Calculated properties

alpha-cristobalite SiO₂ (101) surface carrying 4.9 × 10¹⁴ single silanols/cm², band of the Si-O stretch of OH bonded to Si (one mode per cell) at the reacting site after the step O-HfCl3* + H2S → O-HfCl2(SH)* + HCl (earlier: HfCl4 binds at O-H and loses Cl as HCl), 1.6 nm² per periodic cell | DFT-PBEsol (remark: not checked against measurements; the product may have lower forms) | infrared intensity I⊥ (per cell, field perpendicular to the surface plane) 43 km/mol